Calculated properties

HSE06 hybrid DFT gives TiNb₅Ga₂C₂ [Amm2] a ΔH_f of -0.67 eV/atom. optB88-vdW gives Mn₅Fe₂Pt₃ [P4/mmm] (remark: doubtful: it includes the strain energy of another functional's geometry) a ΔH_f of -0.08 eV/atom. PET-MAD-S 1.6 (machine-learned potential) gives Y₄Sn₅Ge [C2/m] a ΔH_f of -0.70 eV/atom. MACE-MPA-0 (machine-learned potential) predicts that Ti₃TaCo₄Ga₄ [Pmm2] has a ΔH_f of -0.27 eV/atom. DFT-LDA predicts that Mn₂Al₂Si [P-3m1] (remark: doubtful: it includes the strain energy of another functional's geometry) has a ΔH_f of -0.19 eV/atom. DFT (PBEsol) predicts that Ca₄SnTe₅ [I4/mmm] has a ΔH_f of -1.37 eV/atom. SevenNet-l3i5 (machine-learned potential) predicts that BaTi2TlO6 [Cm] has a ΔH_f of -2.49 eV/atom. DFT (PBEsol) gives Fe₂CoPt₃Ni₂ [R3m] a ΔH_f of 0.01 eV/atom. HSE06 hybrid DFT gives Ag7In [Fmmm] a ΔH_f of -0.04 eV/atom. PET-OMat-S (machine-learned potential) predicts that Cr3Pt2Pd5 [P4/mmm] has a ΔH_f of 0.02 eV/atom. WC predicts that NaCuZrTe₃ [Cmcm] (remark: doubtful: it includes the strain energy of another functional's geometry) has a ΔH_f of -0.70 eV/atom. vdW-DF-cx gives AgIn2Cl7 [R-3m] a ΔH_f of -0.93 eV/atom.